NbW2CN2 (P-6m2), point defect Cl_{N}, 1 in 8 / DFT-PBEsol (remark: doubtful) / ΔE_sub: 5.46 eV